First-principles data

A surface Mg atom (bonded to 5 O, and to N of the adsorbate; 0.2 Å above the adsorbate-free surface's top heavy atom; one of 3 alike) beside intact adsorbed Ti(NMe2)4 on bare MgO(100) surface (surface concentration Γ = 0.71 nm⁻²) was studied in r2SCAN+rVV10, where its min. Mg-O bond distance equals 2.08 Å, its Mg-O bond length (max) equals 2.27 Å and its surface–adsorbate Mg–N bond length equals 2.33 Å.